Computed values

CH2C(O)CHC(CH2)O adsorbed on Ru(0001) | r2SCAN+rVV10//rev-vdW-DF2 (remark: the same calculation in rev-vdW-DF2 missed its lab check) | formation energy w.r.t. CH4(g) + H2O(g) + H2(g) 4.00 eV
amorphous InGaZnO4 containing an O_i defect, Fermi level at the CBM, chemical potential set by ½O2, site forming a peroxide-type O–O dimer in the 0 charge state, one atom with bond lengths of 1.94 Å to Zn and 2.19 Å to In, the other 2.16, 2.20 and 2.30 Å to In | hybrid DFT (HSE06) (remark: a learned potential made the glass; not checked against measurements, and a related check on crystals missed; a single hole may be bound too weakly; one site in one model) | charged-state formation energy (q = -1) 0.31 eV